Computed values

| crystal | symmetry | system | method | remark | result |
|---|---|---|---|---|---|
| MnAu2Ag6 | P-1 | +2% axial strain in the [100] direction | DFT (r2SCAN) | - | electronic DOS in a window of about ±0.2 eV centered on the Fermi energy 0.298 states/eV per atom; spin polarisation in the vicinity of the Fermi level -13.47 %; largest atomic spin magnetic moment 4.140 μ_B |
| HfSi2 | P6_222 | - | r2SCAN+SOC | - | electronic DOS in a window of about ±0.2 eV centered on the Fermi energy 0.318 states/eV per atom |
| TiRh4Zn2Ge | P4/mmm | (001) biaxial strain, ε = -2% | WC | - | electronic DOS in a window of about ±0.2 eV centered on the Fermi energy 0.248 states/eV per atom |
| HfMn2As2 | I4/mmm | -0.5% biaxial strain in the (110) plane | MS1 | - | electronic DOS in a window of about ±0.2 eV centered on the Fermi energy 0.694 states/eV per atom |
| TaFe4Zn | F-43m | - | DFT (r2SCAN) | - | electronic DOS in a window of about ±0.2 eV centered on the Fermi energy 0.514 states/eV per atom; spin polarisation in the vicinity of the Fermi level 16.15 %; Voigt–Reuss–Hill shear modulus 96.72 GPa; VRH-averaged elastic modulus E 244.6 GPa; elastic constant C11 277.3 GPa; elastic constant C12 120.7 GPa |
| Ti2CoSi2 | P4/mbm | - | hybrid DFT (HSE06) | - | electronic DOS in a window of about ±0.2 eV centered on the Fermi energy 0.289 states/eV per atom; Voigt–Reuss–Hill shear modulus 132.7 GPa; VRH-averaged elastic modulus E 322.3 GPa; elastic constant C11 343.1 GPa; elastic constant C12 132.0 GPa; elastic constant C13 107.0 GPa |
| CoAl2 | I4/mmm | - | SCAN | doubtful: a missing or small moment may come from starting with too little spin, or none | electronic DOS in a window of about ±0.2 eV centered on the Fermi energy 0.503 states/eV per atom; mean Fermi velocity ⟨vF⟩ 3.113 10⁵ m/s |
| Zr2NbWN4 | C2/m | - | DFT-PBEsol | - | electronic DOS in a window of about ±0.2 eV centered on the Fermi energy 0.337 states/eV per atom |